Computed values

[one-shot HSE06 on r2SCAN+rVV10 orbitals and geometries] m-HfO2 (001) slab in vacuum (P21/c, 6 cation layers), 2×1 cell, bare, doped with 1 Al for Hf and 1 interstitial H per 53 Å² cell, dopants in the second cation layer (remark: the same calculation in r2SCAN+rVV10 missed its lab check): E_seg (referenced to the film center, negative if favorable) = -0.274 eV per Al
[transition-state theory on optB88-vdW//r2SCAN+rVV10 (no better than guessing on published processes)] adsorbate-free TiN(100) paired with non-crystalline SiO2 bearing 4.1 OH per square nanometre, initial uptake of (1-ethyl-1,4-cyclohexadiene)(ethylbenzene)ruthenium after the inhibitor acetylacetone (enol) (100 Pa; a full layer wherever it stays), under 10 Pa of precursor (remark: r2SCAN+rVV10 missed its lab check on sticking probabilities; first steps on ideal surfaces, not a film's selectivity; one patch of a glass that a learned potential made; the reference surface relaxed to a lower form; the slab has a lower form; this approach missed its lab check on selectivity; uptake on SiO2 is rough; uptake on TiN(100) may be too low): decades of uptake selectivity, TiN(100) over SiO2, at 150 °C = -56.8
[HSE06 on r2SCAN geometries] a-GaZnO (Ga:Zn = 5:1), O atom (bonded to 3 Ga; 3.74 Å from the defect) at interstitial H (charge +1; as a hydroxyl; nearest metals Ga at 2.5 Å, Zn at 2.6 Å, Ga at 2.8 Å, Ga at 3.4 Å and Zn at 3.5 Å) (remark: such values missed their lab check; a learned potential made the glass; includes a lasting rearrangement of the glass): ¹⁷O QCC (C_Q) = 5.78 MHz
[RPBE//rev-vdW-DF2] the reaction SiH3Cl* → SiH3* + Cl* on Cu(111) (remark: not checked against measurements): reaction energy for separately adsorbed reactants and products = -0.40 eV
[r2SCAN+rVV10] hydroxylated α-Al2O3(0001), with 15.3 bridging OH per nm², reaction O-H* + RuCp2 → O-Ru(C5H5)* + CpH (first ligand exchange), 1.37 nm² cell: interatomic distance of the newly created Ru-O bond in the reaction product = 2.08 Å
[r2SCAN] SnNb3S6 (#193), r²SCAN geometry: Fermi velocity averaged over the Fermi surface = 3.85 ×10⁵ m/s
[ωB97M(2)//PBE0-D3(BJ)] gas-phase reaction Te(tBu)2 → Te(tBu) + tBu (remark: spin-orbit coupling is treated only roughly): BDE_298 = 201.9 kJ mol⁻¹
[r2SCAN] YNiSn (Pnma), r2SCAN structure, axes b < a < c: ρ₀λ product along a (constant mean free path approximation) = 21.9 ×10⁻¹⁶ Ω m², product of bulk resistivity and electron mean free path for current along b, with constant mean free path = 11.9 ×10⁻¹⁶ Ω m², c-axis ρ₀λ figure of merit in the constant-mean-free-path approximation = 24.6 ×10⁻¹⁶ Ω m², ρλ product (constant mean free path, from the direction-averaged conductivity) = 17.6 ×10⁻¹⁶ Ω m²